Calculated properties

| formula | space group | case | method | remark | reduction in lattice thermal conductivity at 300 K [%] | excess thermal resistivity at 300 K [m K/kW] |
|---|---|---|---|---|---|---|
| 3C-carborundum | F-43m | Si-site Co (Co_Si), charge state +1, free-carrier scattering neglected, defect concentration 1 × 10²⁰ cm⁻³ | r²SCAN + T-matrix and Boltzmann transport | this method missed its lab check on dopants that give free carriers; the defect's scattering is probably a little low; may not be converged in the phonon mesh | 46 | 1.7 |